First-principles data

crystal & symmetry & theory & max. atomic spin moment m_s [μB] \\
\hline
CdF6Ir & R-3, rhombohedral & TM & 0.726 \\